Computed values

HSE06 on r2SCAN geometries run on amorphous In-Ga-Zn oxide (In:Ga:Zn = 5:1:6), Zn atom (bonded to 5 O; 3.51 Å from the defect) at interstitial H (charge -1; as H on metal; nearest metals In at 1.9 Å, Zn at 1.9 Å, Zn at 3.0 Å, In at 3.1 Å and In at 3.3 Å) (remark: such values missed their lab check; a learned potential made the glass; usually not the lowest form at this charge) finished: quadrupole coupling C_Q of ⁶⁷Zn = 23.4 MHz
RPBE ΔSCF on r2SCAN+rVV10 geometries run on bare Ru(0001), C atom (bonded to O and Ru, and to 3 Ru of the surface; one of 2 alike) of intact adsorbed RuCpEt(CO)2, coverage 0.99 per nm² (remark: not checked against measurements; at best metastable, as a reacted form is lower) finished: core-level C 1s binding-energy shift (relative to C bonded to O and Ru in gaseous RuCpEt(CO)2, after adding the adsorbate-free surface's work function) = -2.19 eV
ωB97X-D3(BJ) run on gaseous WHCl, name: chlorohydridotungsten finished: harmonic wavenumber (mode 1 of 3 in ascending order) = 390 cm-1, harmonic wavenumber (mode 2 of 3 in ascending order) = 450 cm-1, harmonic wavenumber (mode 3 of 3 in ascending order) = 1956 cm-1
DFT (PBEsol) run on 8-formula-unit anatase TiO2 supercell with 4 Si substituted for Ti, P2221, one SQS relaxed to σ_ij = 0, ideal anatase frame with a ≤ b, single domain, 0 K, constant strain (remark: the same calculation in r2SCAN+rVV10 missed its lab check) finished: lowest principal static permittivity = 14.5, middle principal static permittivity = 20.1, highest principal static permittivity = 23.7